Computed values

Compound	Method	Clamped-ion dielectric permittivity ε(∞)
dysprosium gallium garnet (Dy$_{3}$Ga$_{5}$O$_{12}$)	r2SCANh	3.70